Calculated properties

At the transition-state theory on HSE06-D3(BJ)//r²SCAN+rVV10 level, the reaction O-H* + Hf(NO3)4 → O-Hf(NO3)3* + HNO3 on hydroxylated monoclinic ZrO2(-111), with 4.5 bridging OH per nm² (1.33 nm² cell, gas at 10 Pa) (remark: not checked against measurements) shows a −k_B d ln k_des/d(1/T) of the gaseous product at 250 °C of 0.81 eV and a base-10 logarithm of the product desorption rate constant in s⁻¹ at 250 °C of 10.6.
At the transition-state theory on rev-vdW-DF2//r²SCAN+rVV10 level, the reaction OH* + FC6H4NH2 → C6H5FN* + H2O on amorphous HfO2 surface with an OH density of 6.7 nm⁻² (at a gas pressure of 10 Pa, in a 1.19 nm² simulation cell) (remark: not checked against measurements; one patch of a glass that a learned potential made) shows a −k_B d ln k_des/d(1/T) of the gaseous product at 250 °C of 0.77 eV and a base-10 logarithm of the product desorption rate constant in s⁻¹ at 250 °C of 9.4.
According to transition-state theory on optB88-vdW//r²SCAN+rVV10, the reaction Ru(chd)(CO)3 → Ru(chd)(CO)2* + CO (Ru(chd)(CO)3 = tricarbonyl(1,3-cyclohexadiene)ruthenium) on TiN(111) covered by a complete O layer continuing the N sublattice, with H on one third of the O atoms (at a gas pressure of 10 Pa, in a 0.93 nm² simulation cell) (remark: not checked against measurements) has a −k_B d ln k_des/d(1/T) of the gaseous product at 250 °C of 0.25 eV and a base-10 logarithm of the product desorption rate constant in s⁻¹ at 250 °C of 12.1.
At the transition-state theory on optB88-vdW//r²SCAN+rVV10 level, the reaction Ru(chd)(CO)2* + H2 → Ru(chd)(CO)2(H2) (which leaves the surface) on amorphous SiO2 with 4.1 OH per nm², carrying the product of Ru(chd)(CO)3 → Ru(chd)(CO)2* + CO (at a gas pressure of 10 Pa, in a 1.45 nm² simulation cell) (remark: not checked against measurements; one patch of a glass that a learned potential made; the precursor's own reaction is doubtful; the slab has a lower form) shows a −k_B d ln k_des/d(1/T) of the gaseous product at 250 °C of 0.75 eV and a base-10 logarithm of the product desorption rate constant in s⁻¹ at 250 °C of 10.6.
At the transition-state theory on HSE06-D3(BJ)//r²SCAN+rVV10 level, the reaction F* + aniline → NHPh* + HF on amorphous Al2O3 with 7.2 F per nm² (1.11 nm² cell, gas at 10 Pa) (remark: not checked against measurements; one patch of a glass that a learned potential made; the slab has a lower form) shows a −k_B d ln k_des/d(1/T) of the gaseous product at 250 °C of 0.29 eV and a base-10 logarithm of the product desorption rate constant in s⁻¹ at 250 °C of 12.4.
According to transition-state theory on optB88-vdW//r²SCAN+rVV10, the reaction N-H* + SiMe3(NMe2) → N-SiMe3* + HNMe2 (SiMe3(NMe2) = (dimethylamino)trimethylsilane) on amorphous Si3N4 with 4.3 NH2 and 4.3 NH per nm² (1.16 nm² cell, gas at 10 Pa) (remark: not checked against measurements; its edge-sharing tetrahedra may be unusually reactive; one patch of a glass that a learned potential made; the slab has a lower form) has a −k_B d ln k_des/d(1/T) of the gaseous product at 250 °C of 0.48 eV and a base-10 logarithm of the product desorption rate constant in s⁻¹ at 250 °C of 11.4.
According to transition-state theory on HSE06-D3(BJ)//r²SCAN+rVV10, the reaction [C4H9S]* + MoCl5 → Cl* + [C4H9S]MoCl4 at a full inhibitor layer of butanethiol (bound by BuSH + OH* → C4H9S* + H2O; 5.7 per nm²), less one molecule per cell, on (0001) surface of wurtzite CoO bearing 5.7 bridging OH groups per square nanometre, representing cobalt native oxide (at a gas pressure of 10 Pa, in a 1.40 nm² simulation cell) (remark: not checked against measurements; in the adsorbed product the ligand only bridges to the surface; other bonds change too; with estimated vibrations) has a −k_B d ln k_des/d(1/T) of the gaseous product at 400 °C of 0.88 eV and a base-10 logarithm of the product desorption rate constant in s⁻¹ at 400 °C of 12.6.
According to transition-state theory on rev-vdW-DF2//r²SCAN+rVV10, the reaction C5H13O2Si* + H2 → C5H14O2Si + H* at a full inhibitor layer of trimethoxy(propyl)silane (bound by Si(nPr)(OMe)3 → SiC5H13O2* + CH2O* + ½ H2; 2.0 per nm²) on bare W(110) (1.48 nm² cell, gas at 10 Pa) (remark: r2SCAN+rVV10 missed its lab check on layers' densities and losses; the reference surface relaxed to a lower form) has a −k_B d ln k_des/d(1/T) of the gaseous product at 250 °C of 1.24 eV and a base-10 logarithm of the product desorption rate constant in s⁻¹ at 250 °C of 9.6.
At the transition-state theory on HSE06-D3(BJ)//r²SCAN+rVV10 level, the reaction O-H* + Hf(NMe2)4 → O-Hf(NMe2)3* + HNMe2 (Hf(NMe2)4 = tetrakis(dimethylamido)hafnium) on amorphous InGaZnO4 with 6.9 OH per nm² (1.16 nm² cell, gas at 10 Pa) (remark: not checked against measurements; a lower, reacted state exists; one patch of a glass that a learned potential made; the slab has a lower form) shows a −k_B d ln k_des/d(1/T) of the gaseous product at 250 °C of 0.68 eV and a base-10 logarithm of the product desorption rate constant in s⁻¹ at 250 °C of 12.1.
According to transition-state theory on rev-vdW-DF2//r²SCAN+rVV10, the reaction Si-H* + SiH3Cl → Si-Cl* + SiH4 on H-terminated Si(110) (one H per top-layer Si atom) (at a gas pressure of 10 Pa, in a 1.25 nm² simulation cell) (remark: not checked against measurements) has a −k_B d ln k_des/d(1/T) of the gaseous product at 250 °C of 0.01 eV and a base-10 logarithm of the product desorption rate constant in s⁻¹ at 250 °C of 12.6.
At the transition-state theory on optB88-vdW//r²SCAN+rVV10 level, the reaction O-H* + Hf(NMe2)4 → O-Hf(NMe2)3* + HNMe2 (Hf(NMe2)4 = tetrakis(dimethylamido)hafnium) at a full inhibitor layer of butanethiol (bound by BuSH + OH* → C4H9S* + H2O; 2.7 per nm²), less one molecule per cell, on amorphous TiO2 with 4.1 OH per nm² (1.46 nm² cell, gas at 10 Pa) (remark: not checked against measurements; one patch of a glass that a learned potential made; with estimated vibrations) shows a −k_B d ln k_des/d(1/T) of the gaseous product at 250 °C of 0.75 eV and a base-10 logarithm of the product desorption rate constant in s⁻¹ at 250 °C of 10.7.
At the transition-state theory on HSE06-D3(BJ)//r²SCAN+rVV10 level, the reaction Mo(CO)6 → Mo(CO)5* + CO on Si0.5Ge0.5(100)-(2×1), with one H on each dimer atom (1.22 nm² cell, gas at 10 Pa) (remark: not checked against measurements; one random arrangement of the alloy) shows a −k_B d ln k_des/d(1/T) of the gaseous product at 250 °C of 0.15 eV and a base-10 logarithm of the product desorption rate constant in s⁻¹ at 250 °C of 12.4.